Calculated properties

With GLLB-SC, we obtain for PbCd<sub>2</sub>ZnSe<sub>4</sub> in Pm, no. 6 a hole mass (harmonic mean over directions) of 0.799 m_e.

With PBEsol+D3(BJ), we obtain for ordered CuBr<sub>0.5</sub>I<sub>0.5</sub> in P4<sub>2</sub>cm, no. 101 a hole mass (harmonic mean over directions) of 0.577 m_e.

With rMGGAC, we obtain for KHI<sub>2</sub> in P6<sub>3</sub>/mmc, no. 194 a hole mass (harmonic mean over directions) of 1.140 m_e.

With DFT-LDA, we obtain for PbGe<sub>2</sub>Si<sub>3</sub>N<sub>8</sub> in R-3m, no. 166 a hole mass (harmonic mean over directions) of 0.924 m_e, a shear modulus (Hill average) of 185.3 GPa, a Young's modulus (Hill average) of 440.9 GPa, an elastic constant C11 of 523.4 GPa and an elastic constant C12 of 122.3 GPa.

With PBEsol+D3, we obtain for CsRb<sub>2</sub>BiF<sub>6</sub> in R3, no. 146 a hole mass (harmonic mean over directions) of 2.696 m_e, a shear modulus (Hill average) of 8.36 GPa, a Young's modulus (Hill average) of 22.98 GPa, an elastic constant C11 of 56.78 GPa and an elastic constant C12 of 36.26 GPa.

Calculations on BaSrCa<sub>4</sub>P<sub>4</sub> in C2/m, no. 12 with mBEEF (remark: doubtful) yield a hole mass (harmonic mean over directions) of 0.997 m_e.

Calculations on PbH<sub>2</sub>CdO<sub>2</sub>Cl<sub>2</sub> in P3m1, no. 156 with mBEEF yield a hole mass (harmonic mean over directions) of 1.844 m_e.

With DFT (r2SCAN), we obtain for K<sub>2</sub>SICl<sub>3</sub>Br<sub>2</sub> in Fmm2, no. 42 (remark: doubtful) a hole mass (harmonic mean over directions) of 0.995 m_e.